First-principles data

Pd(111)/rhombohedral GeTe(11-20) stack | r2SCAN+rVV10 (remark: this method failed a lab check: work of separation) | work of separation 2.54 J/m²
Li2Se(110)/LiAlGe(110) stack, coincidence cell 2 | r2SCAN+rVV10 | work of separation 0.456 J/m² | shortest distance across 2.55 Å | interface dipole -0.790 eV
Bi2GeO5(110) on MgGeAs2(110) | r2SCAN+rVV10 with HSE06 band edges | valence offset (film less substrate) -2.65 eV | conduction offset (film less substrate) -0.634 eV
LaMg2(100)/cubic TaN(100) stack | r2SCAN+rVV10 | work of separation 2.06 J/m² | shortest distance across 2.13 Å | contact potential 0.486 eV
ZrSiO4(100)/Ba2PbO4(110) stack | r2SCAN+rVV10 | work of separation 1.66 J/m² | shortest distance across 1.94 Å | interface dipole 0.642 eV
Fd-3m Si(100) on C2/m Sc2Si2O7(110), fit 2 | r2SCAN+rVV10 with HSE06 band edges | valence offset (film less substrate) 4.42 eV | conduction offset (film less substrate) -0.853 eV
SrZnO2(001) on rhombohedral InSe(0001) | r2SCAN+rVV10 with HSE06 band edges | valence offset (film less substrate) -0.283 eV | conduction offset (film less substrate) 2.45 eV
CsH(100) on ZnO(10-10) | r2SCAN+rVV10 with HSE06 band edges | valence offset (film less substrate) 0.449 eV | conduction offset (film less substrate) 1.15 eV
Y3GaO6(110)/Tm2O2S(01-11) stack | r2SCAN+rVV10 | work of separation 1.21 J/m² | shortest distance across 2.20 Å | interface dipole -1.44 eV
YIn(BO3)2 (R-3) | G0W0 with the Bethe-Salpeter equation (from r2SCAN) | energy of the lowest direct exciton by G0W0 and the Bethe-Salpeter equation 6.62 eV | calculated binding energy of the exciton that the optical gap counts 0.61 eV
hexagonal MoS2(0001) with an Ag(111) overlayer | r2SCAN+rVV10 with HSE06 band edges (remark: this method failed a lab check: a barrier's change between two metals on one substrate) | electron barrier 0.380 eV | hole barrier 1.07 eV
Hf3Pb/a-ZrO2 interface | r2SCAN with HSE06 band edges (remark: a learned potential made the glass; doubtful) | hole barrier 4.18 eV
Fd-3m YNi2(111) on I4/mmm Ba2PbO4(001) | r2SCAN+rVV10 (remark: this method failed a lab check: work of separation) | work of separation 2.48 J/m²
rhombohedral MoS2(0001) on PbZrO3(100) | r2SCAN+rVV10 with HSE06 band edges | valence offset (film less substrate) -0.373 eV | conduction offset (film less substrate) -2.50 eV
vertical Sb2Te3/SnSe2 heterostructure of monolayers | r2SCAN+rVV10 with HSE06 band edges (remark: unreliable, as it has next to no gap; this method failed a lab check: barrier for holes) | hole barrier from the lower sheet into the upper -1.16 eV
P4/nmm ThOSe(001) on C2/m Gd3BiO3(100) | r2SCAN+rVV10 | work of separation 0.840 J/m² | shortest distance across 2.92 Å | interface dipole 1.75 eV